compound; symmetry; theory; result
Eu3Ag2; No. 127; r2SCAN meta-GGA; calculated band gap 0.0 eV
TiMnSn; No. 194; r2SCAN meta-GGA; density of states at the Fermi level with spin-orbit coupling 0.56 per eV per atom